First-principles data

formula; symmetry; functional; result
ScRuSi; P-62m; GGA-PBEsol; net moment 0.00 μB/atom
rhombohedral ordered Co3Ge0.5Si0.5; R-3m, #166; r²SCAN; "largest atomic moment 1.82 μB; magnetisation 1.16 T; size of the spin polarisation at Fermi level 53 %; lead of parallel spins over the best other order 124 meV per magnetic atom"